We ran DD-PBE0 on HSE06 geometries on silicon at the hafnium position paired with zirconium at the hafnium position in monoclinic HfO2 (charge +1, spin 1/2, about C1 symmetry, nucleus: Hf with 7 O at 2.02 to 2.27 Å, 2.15 Å from the atom with the most spin) (remark: the isotropic part lacks core polarization) and found that its isotropic hyperfine coupling constant of ¹⁷⁷Hf is -7.83 MHz and its ¹⁷⁷Hf anisotropic hyperfine parameter b (A∥ = a + 2b) is 0.69 MHz.